Simulation summary

C2H5 adsorbate on Ru(10-11)
functional: r²SCAN+rVV10//rev-vdW-DF2
remark: the same calculation in rev-vdW-DF2 missed its lab check
formation energy w.r.t. CH4(g) + H2(g): 0.47 eV